Calculations on Pb substituting for Sn in Ag2ZnSnS4 (space group I-4) (1 in 4) with MS0 yield a calculated largest gap near E$_F$ of 0.641 eV and a calculated energy separation between the highest filled and lowest empty states of 0.485 eV.
With PBEsol, we obtain for a substitutional Fe impurity at the Cu site (FeCu) in IrCuIn$_4$ (space group Fmmm, no. 69) (1 in 4) a lattice parameter a of 9.293 angstrom, a length of lattice vector b of 9.253 angstrom, a lattice constant c of 10.94 angstrom, a ⟨d$_{NN}$⟩ (dopant site, 10-fold coordination) of 2.798 angstrom and a volume change per atom of -0.213 %.
Calculations on a neutral Te vacancy (VTe) (site 2 of 2) in Pt$_3$SeS$_3$Te$_2$ (space group P3m1, no. 156) (36-atom cell) with r2SCAN+D3(BJ) yield an average outward displacement of the defect's nearest neighbors of 0.022 angstrom and a maximum atomic displacement in the host lattice of 0.078 angstrom.
Calculations on a neutral Cd vacancy (VCd) (next to 4 S) in Cd$_2$Zn$_3$S$_3$Se$_2$ (space group Imm2, no. 44) (30-atom cell, from the pure elements) with PBEsol yield a ΔE$_f$ of 3.79 eV.
With PBEsol, we obtain for a substitutional As impurity at the Fe site (AsFe) in Heusler FeCo$_2$Ge (space group Fm-3m, no. 225) (1 in 8) a ΔE$_{sub}$ of 1.06 eV.
Calculations on a substitutional Si impurity at the Ga site (SiGa) (next to 2 Ga, 6 Zn and 4 Zr) in Zr$_2$Zn$_3$Ga$_3$ (space group Pmmm, no. 47) (1 in 12) with HSE06 yield a ΔE$_{sub}$ of 0.28 eV.
With HSE06, we obtain for Cd$_4$Zn$_4$Se$_7$Te (space group P3m1, no. 156) a calculated largest gap near E$_F$ of 0.715 eV and a calculated energy separation between the highest filled and lowest empty states of 0.715 eV.
Calculations on Mo$_4$AlSi$_3$Ge$_4$ (space group Imm2, no. 44) with HSE06 yield an electronic DOS in a window of about ±0.4 eV centered on the Fermi energy of 0.262 states/eV per atom.